Calculations on orthorhombic Ru3Al (010) [Immm, No. 71] (4.3 Å thick film) with optB88-vdW yield a work function of 4.95 eV.
Calculations on monoclinic TiVSi4 (001) [P2/c, No. 13] (8.1 Å thick film) with GGA-PBE yield a work function of 4.14 eV.
With r²SCAN, we obtain for beta-elemental tin (001) (8.7 Å thick film) a work function of 4.07 eV. When Sn (I41/amd) is measured, the work function is 4.4 eV (clean surface in vacuum).
Calculations on the point defect Si_Ga in a sheet of GaAlTe2 (at an equibiaxial in-plane strain of -0.8%, 1 of every 9 replaced) with HSEsol (remark: doubtful) yield a work function of 3.55 eV.
With vdW-DF-cx, we obtain for orthorhombic TaW2Mo3 (010) [Cmm2, No. 35] (9.0 Å thick film) a work function of 4.41 eV.
Calculations on tetragonal Ir2ZnB2 (101) [I4/mmm, No. 139] (8.6 Å thick film) with GGA-PBEsol yield a work function of 4.66 eV.
With GGA-PBE, we obtain for hexagonal AlCu (11-20) [P-6m2, No. 187] (8.4 Å thick film) a work function of 4.12 eV.
Calculations on the (10-10) surface of RuCu2Al6 [P-3m1] (14.1 Å film) with RPBE yield a work function of 4.34 eV.
With GGA-PBE, we obtain for a two-dimensional (2D) nanosheet of Mo2Se2TeS a work function of 4.93 eV.
Calculations on cubic Ba3Sr (110) [Fm-3m, No. 225] (10.3 Å thick film) with GGA-PBEsol yield a work function of 2.48 eV.
With r²SCAN, we obtain for hexagonal SnSiC2 (10-10) [P63mc, No. 186] (14.5 Å thick film) a work function of 5.13 eV.
With GGA-PBE, we obtain for the (100) surface of PtBi2 [I4/mmm] (8.5 Å film) a work function of 4.39 eV.
With GGA-PBE, we obtain for a slab cut parallel to the (111) plane of cobalt metal (thickness ~10 Å, Ru replacing the outermost Co atoms) a work function of 5.21 eV.
With r²SCAN, we obtain for the point defect Cl_Se (6-fold site) in a sheet of Sb4Se3Te3 (substitution level 1/6) (remark: doubtful) a work function of 4.28 eV.
Calculations on the point defect P_S (next to 1 Ta and 2 W) in a sheet of TaWMoS6 (substitution level 1/30) with GGA-PBEsol yield a work function of 5.81 eV.
Calculations on tetragonal CoNiAl2 (110) [P4/mmm, No. 123] (6.1 Å thick film) with GGA-PBE yield a work function of 4.78 eV.